Calculated properties

At the DFT (r2SCAN) level, the (010) surface of β-Zn2V2O7 (space group C2/m) (ending in Zn over 2 O) shows an outer atoms move out from slab middle (Zn) of -0.33 Å.

At the DFT (r2SCAN) level, the (0001) surface of Hf (space group P6/mmm) (ending in half a plane of Hf over 2 Hf) shows a work function of 3.56 eV. Experimentally, Hf (P63/mmc) has a work function of 3.53 eV (thermionic).

According to DFT (r2SCAN), a single tungsten impurity atom in Hf₂Ag (space group No. 139) (remark: it replaces Ag; with a chemical potential of -0.32 eV for the replaced atom) has a heat of solution from its element of 0.95 eV.

According to DFT (r2SCAN), the neutral Ga vacancy (V(Ga)) in Sc₄Pd₃Ga (space group No. 166) (Ga-rich limit) has a formation energy of 1.98 eV.

At the DFT (r2SCAN) level, the (11-20) surface of LaAgZnAs2 (space group P3m1) (ending in LaAgZnAs2 over LaAgZnAs2, from the bulk band edges) shows an ionization energy of 3.89 eV.

According to DFT (r2SCAN), the (101) surface of ScMn2Ga5 (space group I4/mmm) (ending in Ga over Mn) has a work function of 4.60 eV.

According to DFT (r2SCAN), the (111) surface of Heusler ScNi2Sn (space group Fm-3m) (ending in Sc over Ni) has a work function of 2.71 eV.

According to r2SCAN+U, the (101) surface plane of MgNiO₂ (space group No. 141) (MgO termination above NiO, from the bulk band edges) has an electron affinity of 1.23 eV.

At the r2SCAN+rVV10 level, CoSe (space group No. 164) shows a layer thickness between outermost nuclei of 3.23 Å, a layer strain when freed of 0.0 %, a layer spacing in the crystal of 6.42 Å and a shortest contact between layers of 3.84 Å.

According to DFT (r2SCAN), the (11-3) surface of La2ZnIrO6 (space group P21/c) (ending in O over 3 O, from the bulk band edges) has an ionization energy of 4.52 eV.

At the DFT (r2SCAN) level, the (111) surface plane of cubic spinel ZnAl₂S₄ (half a layer of Al termination above S) shows an outer atoms move out from slab middle (Al) of -2.01 Å.

According to DFT (r2SCAN), a randomly mixed alloy of Y₀.₅Mg₀.₅B₂ (space group No. 191) has a mixing energy of 27.8 meV/atom, an interaction parameter of 0.334 eV per shared site, a density of 3.94 g/cm³ and a volume above Vegard's law of 1.7 %.

According to DD-RSH-CAM, a N interstitial defect (Nᵢ) in 4H-SiC (space group No. 186) has an emission width at 300 K (electron capture at charge +1) of 0.55 eV.

At the r2SCAN with HSE06 band edges level, Al on Zr's site in ZrO2 (space group Pca21) (remark: further charges may be stable) shows a zero phonon line (electron capture at charge 0) of 4.36 eV, a relaxation energy (electron capture at charge 0) of 1.28 eV, a mean phonon energy (electron capture at charge 0) of 56 meV, a lower bound on the Huang Rhys factor (electron capture at charge 0) of 22.9, a classical barrier to nonradiative capture (electron capture at charge 0) of 1.85 eV and an emission peak if radiative (electron capture at charge 0) of 3.08 eV.

According to r2SCAN with HSE06 band edges, the Bi vacancy (V(Bi)) in half-Heusler ZrCoBi (in the growth limit that most favours this defect) has a formation energy with Fermi level in mid gap of 4.57 eV.

At the r2SCAN with HSE06 band edges level, interstitial O (Oᵢ) in CaGeO₃ (space group No. 88) shows a transition level above valence band (+2/+1) of 0.08 eV, a transition level below conduction band (+2/+1) of 4.50 eV, a transition level above valence band (+1/0) of 1.29 eV, a transition level below conduction band (+1/0) of 3.29 eV, a transition level above valence band (0/-2) of 3.07 eV and a transition level below conduction band (0/-2) of 1.50 eV.

According to r2SCAN+rVV10 with HSE06 band edges, a substitutional vanadium impurity at the Nb site in AgCu₂NbSe₄ (space group No. 111) has a unpaired electrons (charge 0) of 0.00 and a unpaired electrons (charge -1) of 1.

According to r2SCAN+rVV10, a neutral H vacancy in C14H13N5OZn (space group P-1) (site 2i at 0.19 0.44 0.0, H-rich) has a formation energy of 1.28 eV.

At the r2SCAN+rVV10 level, a random alloy of Ge0.625V0.375S (space group Pnma) shows a mean nearest neighbour distances (Ge–S) of 2.69 Å and a mean nearest neighbour distances (V–S) of 2.58 Å.

At the r2SCAN with HSE06 band edges level, a substitutional Ti impurity at the Ta site (Ti(Ta)) in Ca₂Ta₂O₇ (space group No. 12) (remark: further charges may be stable) shows a unpaired electrons (charge +1) of 0.00, a unpaired electrons (charge 0) of 1 and a unpaired electrons (charge -1) of 0.00.

At the hybrid DFT (HSE06) level, the Ti-Ga pair (Ti(In)–Ga(In)) in bixbyite In₂O₃ (space group No. 206) shows a binding energy (positive if they attract) (Ga_In(+1) + Ti_In(+1) → Ga_In–Ti_In(+2)) of 0.14 eV and a binding energy (positive if they attract) (Ga_In(0) + Ti_In(+1) → Ga_In–Ti_In(+1)) of 0.00 eV.

According to DFT (r2SCAN), the (210) surface plane of NbRhGe (space group No. 62) (Ge termination above Nb) has an outer atoms move out from slab middle (Ge) of 0.08 Å.

At the DFT (r2SCAN) level, the (100) surface plane of ZnSiO₃ (space group No. 72) (O termination above Si and 2 O, from the bulk band edges) shows an ionization energy of 8.39 eV.

According to r2SCAN with HSE06 band edges, a substitutional Cl impurity at the O site (Cl(O)) in Hf₃SiO₈ (space group No. 121) (8i site at (0.2, 0.2, 0.42), under the growth conditions most favorable for the defect) (remark: further charges may be stable) has a formation energy with Fermi level at valence band top (charge +1) of -2.13 eV and a formation energy with Fermi level at valence band top (charge 0) of 3.38 eV.

At the DFT (r2SCAN) level, the (111̄) surface plane of M'-YbTaO₄ (O termination above 2 O, from the bulk band edges) shows an electron affinity of 6.34 eV.

At the r2SCAN with HSE06 band edges level, a substitutional Cl impurity at the O site (Cl(O)) in Hf₃O₃N₂ (space group No. 63) (crystallographic site 8f, atomic coordinates (0, 0.04, 0.12)) shows a zero phonon line (hole capture at charge 0) of 3.61 eV, a relaxation energy (hole capture at charge 0) of 1.02 eV, a mean phonon energy (hole capture at charge 0) of 45 meV, a lower bound on the Huang Rhys factor (hole capture at charge 0) of 22.7, a classical barrier to nonradiative capture (hole capture at charge 0) of 1.64 eV and an emission peak if radiative (hole capture at charge 0) of 2.59 eV.

At the r2SCAN+rVV10 with HSE06 band edges level, B on W's site in 2H-WSe2 (space group P63/mmc) (remark: further charges may be stable) shows a unpaired electrons (charge 0) of 1.

At the DFT (r2SCAN) level, C on O's site next to C on O's site in monoclinic HfO2 (space group P21/c) (remark: a level of C_O–C_O may be missing) shows a lowest energy found relative to the nearest pair (charge -4, 3.64 Å apart) of -0.25 eV and a lowest energy found relative to the nearest pair (charge -4, 3.84 Å apart) of -0.30 eV.

According to r2SCAN+rVV10, Zr₂Te₃ (space group No. 148) has a states at Fermi level with spin-orbit coupling of 0.43 per eV per atom.

According to r2SCAN+rVV10, BaSr₃Pt (space group No. 107) has a volume of 46.3 Å³/atom.

At the hybrid DFT (HSE06) level, the (001) surface plane of Bi₂AlSe₂BrCl₄ (space group No. 2) (half a layer of Cl termination above Al, 2 Cl, half a layer of Cl and Se, from the bulk band edges) shows an electron affinity of 6.23 eV.

According to DFT (r2SCAN), the (100) surface plane of NdCoSi₃ (space group No. 107) (NdCoSi₃ termination above NdCoSi₃) has a work function of 4.02 eV.